Calculated properties

Q: What does rev-vdW-DF2 give for the band of the umbrella of SiH3 bonded to Ge (one mode per cell) at the reacting site after the step SiH4(g) → SiH3* + H* (at neighbouring atoms of two dimers in one row (bare Si and bare Ge)) on clean Si(001)-2×1 (2.4 nm² cell) (remark: not checked against measurements; the product may have lower forms)?
A: The IR intensity per cell with the field normal to the surface is 140 km/mol.

Task: estimate the DFT-PBEsol result for the band of the antisymmetric C-H stretch of CH2 bonded to two C (mixed with the antisymmetric C-H stretch of CH2 bonded to C and Si; one mode per cell) at the reacting site after the step O-H* + Si(nPr)Cl3 → O-Si(nPr)Cl2* + HCl on α-cristobalite SiO<sub>2</sub>(101) with a single-silanol density of 4.9 nm⁻² (computational cell 1.6 nm² in area) (remark: not checked against measurements; the product may have lower forms).
Answer: IR intensity per cell with the field normal to the surface 1.0 km/mol